Task: estimate the r2SCAN+rVV10 result for the (0001) surface of 2H-NbSe2 (P63/mmc).
Answer: surface energy 0.19 J/m2

Task: estimate the r²SCAN result for MgGa2O2 (P-3m1, trigonal).
Answer: density 5.33 g/cm³, decomposition energy (negative if stable) 147 meV atom⁻¹, cohesive energy 4.38 eV per atom and total DOS at the Fermi energy 0.09 per eV per atom